Simulation summary

| Formula | Symmetry | System | Theory | Remark | Strain normal to the (0001) plane [%] |
|---|---|---|---|---|---|
| CdIMgP | P3m1 | -0.5% isotropic strain within the (0001) plane | PBE+D3(BJ) | - | 0.265 |
| C5Mo2Ta2W | P3m1 | +3% isotropic strain within the (0001) plane | PBEsol | - | -1.077 |
| AlGaO3 | R3m | +2% isotropic strain within the (0001) plane | PBEsol | - | -1.198 |
| C2SiTa | P3m1 | -2.4% isotropic strain within the (0001) plane | PBEsol | - | 1.340 |
| Li2NbO6Ta | R3 | +1.2% isotropic strain within the (0001) plane | PBE | - | -0.675 |
| Ga3InO6 | R3 | +2% isotropic strain within the (0001) plane | LDA | - | -1.666 |
| manganese germanium nitride (MnGeN2) | P3m1 | -1% isotropic strain within the (0001) plane | PBE | not the ground state | 0.428 |
| AlGa3O6 | R3 | +3% isotropic strain within the (0001) plane | PBE | - | -1.843 |
| Ga2InO6Sc | R3 | +1.5% isotropic strain within the (0001) plane | PBEsol | - | -1.293 |
| MoNbS2Se2 | P-6m2 | +3% isotropic strain within the (0001) plane | rev-vdW-DF2 | - | -1.364 |
| silver bismuthate (AgBiO3) | R-3 | -0.8% isotropic strain within the (0001) plane | PBEsol | - | 1.399 |
| CdZn2S2Se | P3m1 | +1.2% biaxial strain in the (0001) plane | PBEsol | - | -0.825 |